Relaxed structures from a DFT study of a free-standing 0.41 nm thick (11-20) film of Cu2Al3 (P-3m1); 2 atomic layers

They can include metastable forms, forms that only their symmetry keeps from distorting, and reference structures, such as a clean host or a free molecule. Many lattices were held, and may come from another functional.

A film (6 Al and 4 Cu atoms), relaxed in PBEsol:
10
Lattice="4.9895 0 0 0 7.0949 0 0 0 17" pbc="T T F"
Al 0 3.547 7.37
Cu 0.719 1.134 7.477
Cu 4.27 5.961 7.477
Al 3.231 1.169 7.563
Al 1.759 5.926 7.563
Al 1.759 2.378 9.437
Al 3.231 4.717 9.437
Cu 4.27 2.413 9.523
Cu 0.719 4.682 9.523
Al 0 0 9.63

A film (6 Al and 4 Cu atoms), relaxed in r2SCAN:
10
Lattice="4.9895 0 0 0 7.0949 0 0 0 17" pbc="T T F"
Al 0 3.547 7.371
Cu 0.72 1.139 7.477
Cu 4.27 5.956 7.477
Al 3.236 1.165 7.561
Al 1.753 5.93 7.561
Al 1.753 2.383 9.439
Al 3.236 4.712 9.439
Cu 4.27 2.409 9.523
Cu 0.72 4.686 9.523
Al 0 0 9.629
